DFT results

interstitial C at the Σ5 (210)[001] symmetric tilt grain boundary in L12 Al3Sc, one solute atom per 1.12 nm²
functional: r²SCAN
remark: not checked against measurements
segregation energy from an interstitial site in bulk Al3Sc (negative if bound) (most stable site): -0.41 eV